DFT results

* rhombohedral LaOF [No. 166]: HSE06+D3(BJ) computed band gap E_g 5.85 eV
* rubidium mercury scandium telluride (RbHg2ScTe4) [No. 23], [010]–[100] shear strain: +2.25%: HLE16 computed band gap E_g 1.50 eV